formula & symmetry & case & theory & remark & highest zone-center phonon [cm-1] \\
\hline
MgZn & Pm-3m & at 5 GPa & PET-MAD-S 1.6 (machine-learned potential) & without LO-TO splitting & 255 \\